Task: estimate the r²SCAN+rVV10 result for AgHg$_{2}$InS$_{4}$ (I$\bar{4}$2m).
Answer: minimum In–S interatomic distance 2.47 Å, minimum Ag–S interatomic distance 2.53 Å and minimum Hg–S interatomic distance 2.56 Å

Task: estimate the r²SCAN result for MgTiSiO$_{5}$ (Cc) (remark: signs depend on the cell's orientation).
Answer: piezoelectric modulus d$_{11}$ -7.5 pC/N, piezoelectric modulus d$_{12}$ -7.6 pC/N, piezoelectric modulus d$_{13}$ 27.9 pC/N, piezoelectric modulus d$_{15}$ -18.5 pC/N, piezoelectric modulus d$_{24}$ -2.7 pC/N and piezoelectric modulus d$_{26}$ -1.4 pC/N

Task: estimate the r²SCAN with spin–orbit coupling result for hole carriers in Sr$_{2}$ZnF$_{6}$ (Cmce) (remark: The holes are so heavy that they may hop rather than move in bands, which the calculation assumes).
Answer: thermopower S with 1e+18 carriers/cm³ at 300 K 816 uV/K, thermopower S with 1e+19 carriers/cm³ at 300 K 618 uV/K, thermopower S with 1e+20 carriers/cm³ at 300 K 419 uV/K and thermopower S with 1e+21 carriers/cm³ at 300 K 219 uV/K

Q: What does r²SCAN with spin–orbit coupling give for electrons as charge carriers in Zn$_{2}$SnGeAs$_{4}$ (I$\bar{4}$) (remark: The undoped crystal's own electrons and holes change the coefficient by 10 μV/K or more up to 10¹⁸ per cm³ at 900 K, and the second set's often at heavier doping and lower temperature too. Those values hang on the gap, and on giving electrons and holes the same relaxation time. r2SCAN usually makes a gap too narrow. HSE06 gives these bands a gap of 0.82 eV)?
A: The max. power factor/τ (Seebeck magnitude ≥ 100 μV/K, T = 300 K) is 0.66 ×10¹⁰ W/(m K² s).